Calculated properties

amorphous indium zinc oxide with an atomic In:Zn ratio of 1:2, O atom (neighbours Zn at 1.95 Å (which has 4 O), Zn at 1.96 Å (4 O), In at 2.09 Å (5 O), Zn at 2.14 Å (4 O)), defect-free, quenched sample 7, 1 eV broadening, energy scale calibrated to ZnO's measured peak | LAK with a full core hole on r2SCAN geometries (remark: such values missed their lab check; a learned potential made the glass) | onset of the O K-edge absorption (where the cross-section reaches 0.25 Mb) 531.83 eV | centroid of the O K-edge absorption (over 528 to 548 eV) 538.39 eV | peak energy of the O K-edge absorption (1st of 3 peaks) 533.9 eV | peak energy of the O K-edge absorption (2nd of 3 peaks) 535.2 eV | peak energy of the O K-edge absorption (3rd of 3 peaks) 538.6 eV
amorphous In-Ga-Zn oxide (In:Ga:Zn = 1:3:2), O atom (neighbours Ga at 1.79 Å (which has 4 O), Ga at 1.86 Å (4 O), Ga at 2.02 Å (5 O)), defect-free, quenched sample 6, 1 eV broadening, energy scale calibrated to ZnO's measured peak | LAK with a full core hole on r2SCAN geometries (remark: such values missed their lab check; a learned potential made the glass) | onset of the O K-edge absorption (where the cross-section reaches 0.25 Mb) 532.86 eV | centroid of the O K-edge absorption (over 528 to 548 eV) 538.79 eV | peak energy of the O K-edge absorption (1st of 3 peaks) 535.0 eV | peak energy of the O K-edge absorption (2nd of 3 peaks) 538.8 eV | peak energy of the O K-edge absorption (3rd of 3 peaks) 540.9 eV
amorphous gallium zinc oxide with an atomic Ga:Zn ratio of 1:5, O atom (of a hydroxyl; neighbours Zn at 1.92 Å (which has 4 O), Zn at 1.95 Å (4 O); H at 0.991 Å; 0.99 Å from the defect) at interstitial H (charge +1; as a hydroxyl; nearest metals Zn at 2.5 Å, Zn at 2.5 Å, Zn at 2.6 Å, Zn at 2.8 Å and Zn at 2.9 Å), 1 eV broadening, energy scale calibrated to ZnO's measured peak | r2SCAN with a full core hole (remark: such values missed their lab check; a learned potential made the glass; includes a lasting rearrangement of the glass) | onset of the O K-edge absorption (where the cross-section reaches 0.25 Mb) 533.34 eV | centroid of the O K-edge absorption (over 528 to 548 eV) 539.50 eV | peak energy of the O K-edge absorption (1st of 2 peaks) 535.1 eV | peak energy of the O K-edge absorption (2nd of 2 peaks) 538.6 eV
amorphous indium gallium zinc oxide with an atomic ratio of In:Ga:Zn = 1:1:4, O atom (neighbours Ga at 1.85 Å (which has 4 O), Zn at 1.91 Å (4 O), In at 2.11 Å (5 O)), defect-free, quenched sample 5, 1 eV broadening, energy scale calibrated to ZnO's measured peak | r2SCAN with half a core hole (remark: such values missed their lab check; a learned potential made the glass) | onset of the O K-edge absorption (where the cross-section reaches 0.25 Mb) 531.80 eV | centroid of the O K-edge absorption (over 528 to 548 eV) 539.00 eV | peak energy of the O K-edge absorption (1st of 3 peaks) 537.1 eV | peak energy of the O K-edge absorption (2nd of 3 peaks) 539.3 eV | peak energy of the O K-edge absorption (3rd of 3 peaks) 544.4 eV
amorphous indium gallium oxide with an atomic In:Ga ratio of 2:1, O atom (neighbours In at 2.03 Å (which has 4 O), In at 2.04 Å (4 O), In at 2.12 Å (6 O); 1.82 Å from the defect) at an O vacancy (charge +2; the missing O was bonded to 3 In and 1 Ga; nearest metals In at 2.3 Å, Ga at 2.4 Å, In at 2.5 Å, In at 3.2 Å and Ga at 3.5 Å), 1 eV broadening, energy scale calibrated to ZnO's measured peak | LAK with a full core hole on r2SCAN geometries (remark: such values missed their lab check; a learned potential made the glass) | onset of the O K-edge absorption (where the cross-section reaches 0.25 Mb) 531.58 eV | centroid of the O K-edge absorption (over 528 to 548 eV) 538.33 eV | peak energy of the O K-edge absorption (1st of 2 peaks) 533.0 eV | peak energy of the O K-edge absorption (2nd of 2 peaks) 537.5 eV
amorphous In2O3, O atom (neighbours In at 2.05 Å (which has 6 O), In at 2.13 Å (6 O), In at 2.14 Å (6 O)), defect-free, quenched sample 6, 1 eV broadening, energy scale calibrated to ZnO's measured peak | r2SCAN with half a core hole (remark: such values missed their lab check; a learned potential made the glass) | onset of the O K-edge absorption (where the cross-section reaches 0.25 Mb) 531.20 eV | centroid of the O K-edge absorption (over 528 to 548 eV) 538.34 eV | peak energy of the O K-edge absorption (1st of 3 peaks) 533.3 eV | peak energy of the O K-edge absorption (2nd of 3 peaks) 536.8 eV | peak energy of the O K-edge absorption (3rd of 3 peaks) 538.8 eV
amorphous gallium zinc oxide with an atomic Ga:Zn ratio of 5:1, O atom (of a hydroxyl; neighbours Ga at 1.89 Å (which has 4 O), Zn at 2.02 Å (4 O), Zn at 2.20 Å (5 O); H at 1.007 Å; 1.01 Å from the defect) at interstitial H (charge +1; as a hydroxyl; nearest metals Ga at 2.4 Å, Zn at 2.5 Å, Zn at 2.5 Å, Ga at 2.6 Å and Ga at 2.8 Å), 1 eV broadening, energy scale calibrated to ZnO's measured peak | LAK with a full core hole on r2SCAN geometries (remark: such values missed their lab check; a learned potential made the glass) | onset of the O K-edge absorption (where the cross-section reaches 0.25 Mb) 534.35 eV | centroid of the O K-edge absorption (over 528 to 548 eV) 539.83 eV | peak energy of the O K-edge absorption (1st of 3 peaks) 536.5 eV | peak energy of the O K-edge absorption (2nd of 3 peaks) 539.1 eV | peak energy of the O K-edge absorption (3rd of 3 peaks) 540.5 eV
amorphous Ga-Zn oxide (Ga:Zn = 1:2), O atom (neighbours Ga at 1.81 Å (which has 4 O), Zn at 1.93 Å (4 O), Zn at 2.02 Å (5 O), Zn at 2.10 Å (5 O)), defect-free, quenched sample 3, 1 eV broadening, energy scale calibrated to ZnO's measured peak | LAK with a full core hole on r2SCAN geometries (remark: such values missed their lab check; a learned potential made the glass) | onset of the O K-edge absorption (where the cross-section reaches 0.25 Mb) 532.08 eV | centroid of the O K-edge absorption (over 528 to 548 eV) 538.96 eV | peak energy of the O K-edge absorption (1st of 4 peaks) 534.7 eV | peak energy of the O K-edge absorption (2nd of 4 peaks) 537.0 eV | peak energy of the O K-edge absorption (3rd of 4 peaks) 540.6 eV | peak energy of the O K-edge absorption (4th of 4 peaks) 542.3 eV
amorphous indium zinc oxide with an atomic In:Zn ratio of 2:1, O atom (neighbours In at 2.03 Å (which has 4 O), In at 2.05 Å (4 O), In at 2.17 Å (6 O); 2.59 Å from the defect) at an O vacancy (charge +2; the missing O was bonded to 4 In; nearest metals In at 2.4 Å, In at 2.5 Å, In at 2.5 Å, In at 2.7 Å and Zn at 3.5 Å), 1 eV broadening, energy scale calibrated to ZnO's measured peak | r2SCAN with half a core hole (remark: such values missed their lab check; a learned potential made the glass) | onset of the O K-edge absorption (where the cross-section reaches 0.25 Mb) 530.80 eV | centroid of the O K-edge absorption (over 528 to 548 eV) 538.33 eV | peak energy of the O K-edge absorption (1st of 3 peaks) 535.4 eV | peak energy of the O K-edge absorption (2nd of 3 peaks) 540.1 eV | peak energy of the O K-edge absorption (3rd of 3 peaks) 546.1 eV
amorphous Ga2O3, mean spectrum of 8 random O atoms, defect-free, quenched sample 6, 1 eV broadening, energy scale calibrated to ZnO's measured peak | LAK with a full core hole on r2SCAN geometries (remark: such values missed their lab check; a learned potential made the glass) | onset of the O K-edge absorption (where the cross-section reaches 0.25 Mb) 532.76 eV | centroid of the O K-edge absorption (over 528 to 548 eV) 538.79 eV | peak energy of the O K-edge absorption (the only peak) 534.7 eV
amorphous indium gallium zinc oxide with an atomic ratio of In:Ga:Zn = 2:3:1, O atom (neighbours Ga at 1.84 Å (which has 4 O), Ga at 2.05 Å (5 O), Zn at 2.14 Å (5 O), Zn at 2.34 Å (4 O)), defect-free, quenched sample 3, 1 eV broadening, energy scale calibrated to ZnO's measured peak | r2SCAN with half a core hole (remark: such values missed their lab check; a learned potential made the glass) | onset of the O K-edge absorption (where the cross-section reaches 0.25 Mb) 532.23 eV | centroid of the O K-edge absorption (over 528 to 548 eV) 538.66 eV | peak energy of the O K-edge absorption (1st of 2 peaks) 535.1 eV | peak energy of the O K-edge absorption (2nd of 2 peaks) 541.2 eV
amorphous indium gallium zinc oxide with an atomic ratio of In:Ga:Zn = 3:1:2, O atom (neighbours Ga at 1.99 Å (which has 5 O), Ga at 2.02 Å (5 O), Zn at 2.12 Å (4 O), In at 2.25 Å (6 O)), defect-free, quenched sample 7, 1 eV broadening, energy scale calibrated to ZnO's measured peak | LAK with a full core hole on r2SCAN geometries (remark: such values missed their lab check; a learned potential made the glass) | onset of the O K-edge absorption (where the cross-section reaches 0.25 Mb) 531.95 eV | centroid of the O K-edge absorption (over 528 to 548 eV) 538.67 eV | peak energy of the O K-edge absorption (1st of 3 peaks) 534.7 eV | peak energy of the O K-edge absorption (2nd of 3 peaks) 540.5 eV | peak energy of the O K-edge absorption (3rd of 3 peaks) 546.2 eV
amorphous gallium zinc oxide with an atomic Ga:Zn ratio of 2:1, O atom (neighbours Ga at 1.84 Å (which has 4 O), Ga at 1.87 Å (4 O), Ga at 1.88 Å (4 O)), defect-free, quenched sample 1, 1 eV broadening, energy scale calibrated to ZnO's measured peak | r2SCAN with half a core hole (remark: such values missed their lab check; a learned potential made the glass) | onset of the O K-edge absorption (where the cross-section reaches 0.25 Mb) 533.54 eV | centroid of the O K-edge absorption (over 528 to 548 eV) 539.45 eV | peak energy of the O K-edge absorption (1st of 3 peaks) 536.1 eV | peak energy of the O K-edge absorption (2nd of 3 peaks) 538.8 eV | peak energy of the O K-edge absorption (3rd of 3 peaks) 547.0 eV
amorphous InGaZnO4 of low density (4.75 g/cm³), O atom (neighbours Ga at 1.83 Å (which has 4 O), Zn at 1.98 Å (4 O), In at 2.09 Å (5 O)), defect-free, quenched sample 7, 1 eV broadening, energy scale calibrated to ZnO's measured peak | LAK with a full core hole on r2SCAN geometries (remark: such values missed their lab check; a learned potential made the glass) | onset of the O K-edge absorption (where the cross-section reaches 0.25 Mb) 531.38 eV | centroid of the O K-edge absorption (over 528 to 548 eV) 538.51 eV | peak energy of the O K-edge absorption (1st of 4 peaks) 533.1 eV | peak energy of the O K-edge absorption (2nd of 4 peaks) 536.2 eV | peak energy of the O K-edge absorption (3rd of 4 peaks) 539.0 eV | peak energy of the O K-edge absorption (4th of 4 peaks) 546.3 eV
amorphous In-Ga-Zn oxide (In:Ga:Zn = 1:2:1), O atom (neighbours Zn at 1.95 Å (which has 4 O), Ga at 1.95 Å (5 O), Ga at 2.02 Å (5 O), Zn at 2.03 Å (4 O)), defect-free, quenched sample 8, 1 eV broadening, energy scale calibrated to ZnO's measured peak | r2SCAN with half a core hole (remark: such values missed their lab check; a learned potential made the glass) | onset of the O K-edge absorption (where the cross-section reaches 0.25 Mb) 532.99 eV | centroid of the O K-edge absorption (over 528 to 548 eV) 539.15 eV | peak energy of the O K-edge absorption (1st of 2 peaks) 536.7 eV | peak energy of the O K-edge absorption (2nd of 2 peaks) 540.5 eV
amorphous indium gallium oxide with an atomic In:Ga ratio of 1:5, O atom (neighbours Ga at 1.96 Å (which has 4 O), Ga at 1.97 Å (4 O), In at 2.18 Å (5 O), In at 2.38 Å (6 O); 2.25 Å from the defect) at an O vacancy (charge +2; the missing O was bonded to 1 In and 2 Ga; nearest metals Ga at 2.1 Å, In at 2.3 Å, Ga at 3.1 Å, Ga at 3.5 Å and In at 3.6 Å), 1 eV broadening, energy scale calibrated to ZnO's measured peak | LAK with a full core hole on r2SCAN geometries (remark: such values missed their lab check; a learned potential made the glass) | onset of the O K-edge absorption (where the cross-section reaches 0.25 Mb) 532.59 eV | centroid of the O K-edge absorption (over 528 to 548 eV) 538.32 eV | peak energy of the O K-edge absorption (1st of 4 peaks) 533.9 eV | peak energy of the O K-edge absorption (2nd of 4 peaks) 536.8 eV | peak energy of the O K-edge absorption (3rd of 4 peaks) 540.7 eV | peak energy of the O K-edge absorption (4th of 4 peaks) 544.8 eV
amorphous In-Zn oxide (In:Zn = 5:1), O atom (of a hydroxyl; neighbours In at 2.26 Å (which has 6 O), In at 2.30 Å (5 O), In at 2.33 Å (6 O); H at 1.007 Å; 1.01 Å from the defect) at interstitial H (charge +1; as a hydroxyl; nearest metals In at 2.6 Å, In at 2.7 Å, In at 2.8 Å, In at 2.9 Å and In at 3.0 Å), 1 eV broadening, energy scale calibrated to ZnO's measured peak | r2SCAN with half a core hole (remark: such values missed their lab check; a learned potential made the glass) | onset of the O K-edge absorption (where the cross-section reaches 0.25 Mb) 532.57 eV | centroid of the O K-edge absorption (over 528 to 548 eV) 539.70 eV | peak energy of the O K-edge absorption (1st of 3 peaks) 534.4 eV | peak energy of the O K-edge absorption (2nd of 3 peaks) 541.1 eV | peak energy of the O K-edge absorption (3rd of 3 peaks) 544.7 eV
amorphous gallium zinc oxide with an atomic Ga:Zn ratio of 1:1, O atom (neighbours Ga at 1.88 Å (which has 4 O), Zn at 2.01 Å (4 O), Zn at 2.04 Å (4 O), Zn at 2.07 Å (4 O); 3.14 Å from the defect) at an O vacancy (charge +2; the missing O was bonded to 2 Ga and 1 Zn; nearest metals Ga at 3.0 Å, Zn at 3.0 Å, Ga at 3.0 Å, Ga at 3.0 Å and Ga at 3.7 Å), 1 eV broadening, energy scale calibrated to ZnO's measured peak | LAK with a full core hole on r2SCAN geometries (remark: such values missed their lab check; a learned potential made the glass; includes a lasting rearrangement of the glass) | onset of the O K-edge absorption (where the cross-section reaches 0.25 Mb) 532.43 eV | centroid of the O K-edge absorption (over 528 to 548 eV) 538.43 eV | peak energy of the O K-edge absorption (1st of 2 peaks) 535.2 eV | peak energy of the O K-edge absorption (2nd of 2 peaks) 541.1 eV
amorphous indium gallium oxide with an atomic In:Ga ratio of 1:2, mean spectrum of 64 random O atoms, defect-free, 1 eV broadening, energy scale calibrated to ZnO's measured peak | r2SCAN with half a core hole (remark: such values missed their lab check; a learned potential made the glass) | onset of the O K-edge absorption (where the cross-section reaches 0.25 Mb) 532.20 eV | centroid of the O K-edge absorption (over 528 to 548 eV) 539.03 eV | peak energy of the O K-edge absorption (the only peak) 535.0 eV
amorphous In-Ga-Zn oxide (In:Ga:Zn = 1:4:1), O atom (neighbours Ga at 1.84 Å (which has 4 O), Ga at 1.96 Å (5 O), In at 2.11 Å (5 O)), defect-free, quenched sample 3, 1 eV broadening, energy scale calibrated to ZnO's measured peak | r2SCAN with half a core hole (remark: such values missed their lab check; a learned potential made the glass) | onset of the O K-edge absorption (where the cross-section reaches 0.25 Mb) 532.24 eV | centroid of the O K-edge absorption (over 528 to 548 eV) 539.09 eV | peak energy of the O K-edge absorption (1st of 2 peaks) 534.3 eV | peak energy of the O K-edge absorption (2nd of 2 peaks) 538.8 eV
amorphous indium gallium zinc oxide with an atomic ratio of In:Ga:Zn = 10:1:1, O atom (neighbours Zn at 2.06 Å (which has 5 O), In at 2.10 Å (5 O), In at 2.17 Å (6 O), In at 2.19 Å (6 O)), defect-free, quenched sample 5, 1 eV broadening, energy scale calibrated to ZnO's measured peak | r2SCAN with half a core hole (remark: such values missed their lab check; a learned potential made the glass) | onset of the O K-edge absorption (where the cross-section reaches 0.25 Mb) 531.56 eV | centroid of the O K-edge absorption (over 528 to 548 eV) 538.68 eV | peak energy of the O K-edge absorption (1st of 3 peaks) 533.8 eV | peak energy of the O K-edge absorption (2nd of 3 peaks) 538.0 eV | peak energy of the O K-edge absorption (3rd of 3 peaks) 542.0 eV
amorphous indium gallium zinc oxide with an atomic ratio of In:Ga:Zn = 1:1:2, O atom (neighbours Zn at 1.97 Å (which has 4 O), Zn at 2.07 Å (5 O), In at 2.13 Å (6 O), In at 2.29 Å (6 O)), defect-free, quenched sample 8, 1 eV broadening, energy scale calibrated to ZnO's measured peak | r2SCAN with half a core hole (remark: such values missed their lab check; a learned potential made the glass) | onset of the O K-edge absorption (where the cross-section reaches 0.25 Mb) 531.64 eV | centroid of the O K-edge absorption (over 528 to 548 eV) 538.45 eV | peak energy of the O K-edge absorption (1st of 3 peaks) 533.6 eV | peak energy of the O K-edge absorption (2nd of 3 peaks) 538.2 eV | peak energy of the O K-edge absorption (3rd of 3 peaks) 546.0 eV
amorphous indium gallium zinc oxide with an atomic ratio of In:Ga:Zn = 3:2:1, O atom (neighbours Ga at 1.83 Å (which has 4 O), In at 2.07 Å (5 O), In at 2.17 Å (6 O)), defect-free, quenched sample 1, 1 eV broadening, energy scale calibrated to ZnO's measured peak | r2SCAN with a full core hole (remark: such values missed their lab check; a learned potential made the glass) | onset of the O K-edge absorption (where the cross-section reaches 0.25 Mb) 531.85 eV | centroid of the O K-edge absorption (over 528 to 548 eV) 538.46 eV | peak energy of the O K-edge absorption (1st of 4 peaks) 534.5 eV | peak energy of the O K-edge absorption (2nd of 4 peaks) 537.8 eV | peak energy of the O K-edge absorption (3rd of 4 peaks) 542.2 eV | peak energy of the O K-edge absorption (4th of 4 peaks) 546.8 eV
amorphous indium gallium zinc oxide with an atomic ratio of In:Ga:Zn = 1:3:6, mean spectrum of 8 random O atoms, defect-free, quenched sample 6, 1 eV broadening, energy scale calibrated to ZnO's measured peak | LAK with a full core hole on r2SCAN geometries (remark: such values missed their lab check; a learned potential made the glass) | onset of the O K-edge absorption (where the cross-section reaches 0.25 Mb) 532.23 eV | centroid of the O K-edge absorption (over 528 to 548 eV) 538.52 eV | peak energy of the O K-edge absorption (the only peak) 534.6 eV
amorphous indium gallium zinc oxide with an atomic ratio of In:Ga:Zn = 2:1:1, O atom (neighbours Ga at 1.83 Å (which has 4 O), In at 2.19 Å (5 O), In at 2.21 Å (6 O), In at 2.58 Å (6 O)), defect-free, quenched sample 5, 1 eV broadening, energy scale calibrated to ZnO's measured peak | r2SCAN with half a core hole (remark: such values missed their lab check; a learned potential made the glass) | onset of the O K-edge absorption (where the cross-section reaches 0.25 Mb) 532.06 eV | centroid of the O K-edge absorption (over 528 to 548 eV) 538.56 eV | peak energy of the O K-edge absorption (1st of 3 peaks) 534.0 eV | peak energy of the O K-edge absorption (2nd of 3 peaks) 538.3 eV | peak energy of the O K-edge absorption (3rd of 3 peaks) 541.8 eV